Calculated properties

rev-vdW-DF2 predicts that the sublimation 1/2 In2(C4H11OSi)2(CH2SiMe3)4(s) → InC12H33OSi3(g) (C4H11OSi has SMILES C[Si](C)(C)C[O-], CH2SiMe3 has SMILES C[Si](C)(C)[CH2-]) (molecular crystal, space group P-1, 2 formula units per primitive cell, hypothetical packing copied from the Ga analogue) (remark: this method missed its lab check on differences between like compounds; probably too high, as the crystal has no thermal expansion or disorder; a very soft mode may overstate the entropy and pressure) has an entropy change on sublimation at 298 K and 1 bar of 275 J/(mol K).
rev-vdW-DF2 gives solid Cu(C14H28N3OS)2 (C14H28N3OS has SMILES CC(C)N(C(=O)N=C([S-])N(C(C)C)C(C)C)C(C)C) (molecular crystal, space group P-1, 1 formula unit per primitive cell) (remark: this method missed its lab check on differences between like compounds; probably too high, as the crystal has no thermal expansion or disorder; a very soft mode may overstate the entropy and pressure) an entropy change on sublimation at 298 K and 1 bar of 320 J/(mol K).
rev-vdW-DF2 predicts that the sublimation 1/2 In2(mmp)2(Me)4(s) → InC7H17O2(g) (molecular crystal, space group P21/c, 2 formula units per primitive cell) (remark: this method missed its lab check on differences between like compounds; probably too high, as the crystal has no thermal expansion or disorder) has an entropy change on sublimation at 298 K and 1 bar of 221 J/(mol K).